Computed values

Task: estimate the HSE result for a Li–Li defect pair (LiZn–LiZn) in monoclinic InGaZnO4 (#10) (Ga and Zn ordered in rows, charge -1, spin 1/2, about Cs symmetry, nucleus: O with 2 Ga at 1.86 to 2.12 Å and 2 Zn at 2.03 Å, 2.67 Å from the atom with the most spin).
Answer: principal ¹⁷O hyperfine value (smallest in size) 2.16 MHz, principal ¹⁷O hyperfine value (middle in size) 2.39 MHz, principal ¹⁷O hyperfine value (largest in size) -20.9 MHz and core-polarization part of the isotropic ¹⁷O hyperfine coupling 6.22 MHz

Task: estimate the HSE result for C on O's site next to Ta on Hf's site in HfZrO4 (Pc) (polar orthorhombic phase, Hf and Zr in alternate (001) planes, charge 0, spin 1/2, on the O site with 2 Hf and 1 Zr at a mean 2.11 Å, about C1 symmetry, nucleus: O with 1 Hf at 2.13 Å, 2 Zr at 2.15 to 2.28 Å and 1 Ta at 2.21 Å, 2.73 Å from the atom with the most spin) (remark: this charge is never the stable one).
Answer: principal ¹⁷O hyperfine value (smallest in size) -16.3 MHz, principal ¹⁷O hyperfine value (middle in size) -16.4 MHz, principal ¹⁷O hyperfine value (largest in size) -35.3 MHz and core-polarization part of the isotropic ¹⁷O hyperfine coupling 4.66 MHz

Q: What does HSE give for a Co-on-Y substitution (CoY) in cubic Y2O3 (charge +2, spin 3, on the Y site with 6 O at a mean 2.28 Å, about C1 symmetry, nucleus: O with 1 Co at 1.84 Å and 3 Y at 2.45 to 2.64 Å, 1.84 Å from the atom with the most spin) (remark: a lower, rearranged state exists)?
A: The principal ¹⁷O hyperfine value (smallest in size) is -9.23 MHz, the principal ¹⁷O hyperfine value (middle in size) is -14.8 MHz, the principal ¹⁷O hyperfine value (largest in size) is -18.4 MHz and the core-polarization part of the isotropic ¹⁷O hyperfine coupling is 11.6 MHz.

Task: estimate the HSE result for a Nb–La defect pair (NbZr–LaZr) in monoclinic ZrO2 (#14) (charge +1, spin 1/2, about C1 symmetry, nucleus: O with 1 O at 2.10 Å and 4 Zr at 2.21 to 2.51 Å, with the most spin) (remark: a lower, rearranged state exists).
Answer: principal ¹⁷O hyperfine value (smallest in size) 4.10 MHz, principal ¹⁷O hyperfine value (middle in size) 5.10 MHz, principal ¹⁷O hyperfine value (largest in size) -229 MHz and core-polarization part of the isotropic ¹⁷O hyperfine coupling 67.2 MHz

Task: estimate the HSE result for a vacancy–Ba defect pair (VO–BaHf) in monoclinic HfO2 (#14) (charge -1, spin 1/2, on the O site with 3 Hf at a mean 2.08 Å, about C1 symmetry, nucleus: O with 4 Hf at 2.07 to 2.25 Å, 5.52 Å from the atom with the most spin).
Answer: principal ¹⁷O hyperfine value (smallest in size) -6.91 MHz, principal ¹⁷O hyperfine value (middle in size) -7.01 MHz, principal ¹⁷O hyperfine value (largest in size) -11.0 MHz and core-polarization part of the isotropic ¹⁷O hyperfine coupling 0.83 MHz

Task: estimate the HSE result for a N–Li defect pair (NO–LiMg) in periclase (MgO) (charge 0, spin 1, about C2v symmetry, nucleus: O with 6 Mg at 2.09 to 2.11 Å, 3.01 Å from the atom with the most spin, mean of 2 alike).
Answer: principal ¹⁷O hyperfine value (smallest in size) 1.03 MHz, principal ¹⁷O hyperfine value (middle in size) 1.45 MHz, principal ¹⁷O hyperfine value (largest in size) 1.48 MHz and core-polarization part of the isotropic ¹⁷O hyperfine coupling -0.17 MHz

Q: What does HSE give for a Co-on-Ti substitution (CoTi) in rutile TiO2 (#136) (charge 0, spin 1/2, about C1 symmetry, nucleus: O with 1 Co at 1.89 Å and 2 Ti at 1.92 to 1.98 Å, 1.89 Å from the atom with the most spin, mean of 3 alike) (remark: a lower, rearranged state exists)?
A: The principal ¹⁷O hyperfine value (smallest in size) is -3.31 MHz, the principal ¹⁷O hyperfine value (middle in size) is -13.6 MHz, the principal ¹⁷O hyperfine value (largest in size) is 13.7 MHz and the core-polarization part of the isotropic ¹⁷O hyperfine coupling is -2.95 MHz.

Task: estimate the HSE result for N on O's site next to interstitial Cu in α-Al2O3 (R-3c) (charge +1, spin 1/2, about C1 symmetry, nucleus: O with 4 Al at 1.92 to 2.09 Å and 1 Cu at 2.04 Å, 2.04 Å from the atom with the most spin, mean of 2 alike).
Answer: principal ¹⁷O hyperfine value (smallest in size) -9.39 MHz, principal ¹⁷O hyperfine value (middle in size) -9.50 MHz, principal ¹⁷O hyperfine value (largest in size) -27.9 MHz and core-polarization part of the isotropic ¹⁷O hyperfine coupling 4.26 MHz

Q: What does HSE give for a N–Ga defect pair (NO–GaZn) in wurtzite ZnO (#186) (charge +1, spin 1/2, about Cs symmetry, nucleus: O with 4 Zn at 1.94 to 2.03 Å, 3.16 Å from the atom with the most spin)?
A: The principal ¹⁷O hyperfine value (smallest in size) is -0.66 MHz, the principal ¹⁷O hyperfine value (middle in size) is -0.70 MHz, the principal ¹⁷O hyperfine value (largest in size) is -27.6 MHz and the core-polarization part of the isotropic ¹⁷O hyperfine coupling is 7.68 MHz.

Q: What does HSE give for a N–Al defect pair (NO–AlLa) in hexagonal La2O3 (charge 0, spin 1/2, on the O site with 6 La at a mean 2.73 Å, about Cs symmetry, nucleus: O with 4 La at 2.34 to 2.41 Å, 3.0 Å from the atom with the most spin, mean of 2 alike) (remark: this charge is never the stable one)?
A: The principal ¹⁷O hyperfine value (smallest in size) is 0.55 MHz, the principal ¹⁷O hyperfine value (middle in size) is 0.86 MHz, the principal ¹⁷O hyperfine value (largest in size) is -2.14 MHz and the core-polarization part of the isotropic ¹⁷O hyperfine coupling is 0.49 MHz.

Task: estimate the HSE result for N on O's site next to Ti on Hf's site in HfSiO4 (I41/amd) (charge 0, spin 1/2, about Cs symmetry, nucleus: O with 1 Si at 1.62 Å and 2 Hf at 2.11 to 2.26 Å, 2.84 Å from the atom with the most spin, mean of 2 alike).
Answer: principal ¹⁷O hyperfine value (smallest in size) 0.52 MHz, principal ¹⁷O hyperfine value (middle in size) 0.64 MHz, principal ¹⁷O hyperfine value (largest in size) -6.64 MHz and core-polarization part of the isotropic ¹⁷O hyperfine coupling 1.71 MHz

Q: What does HSE give for C on O's site next to interstitial Na in α-quartz SiO2 (P3221) (charge 0, spin 1/2, about C1 symmetry, nucleus: O with 2 Si at 1.60 Å, 2.79 Å from the atom with the most spin)?
A: The principal ¹⁷O hyperfine value (smallest in size) is -1.24 MHz, the principal ¹⁷O hyperfine value (middle in size) is -1.38 MHz, the principal ¹⁷O hyperfine value (largest in size) is -10.9 MHz and the core-polarization part of the isotropic ¹⁷O hyperfine coupling is 2.34 MHz.